crystal, system, method, remark, C 1s binding energy shift with respect to C bound to 3 H and one In in gaseous trimethylindium [eV]
α-cristobalite SiO2(101) with 4.9 Q³ silanols/nm², "C atom (in C2H6InO3; bonded to 2 H, O and In) of the adsorbed product of the step O-InMe2* + O3 → O-InMe(CH2-OOOH)* (earlier: InMe3 binds at O-H and loses Me as CH4), coverage 0.61 × 10¹⁴ cm⁻²", PBEsol ΔSCF on r2SCAN+rVV10 geometries, not checked against measurements; the product may have lower forms, 1.39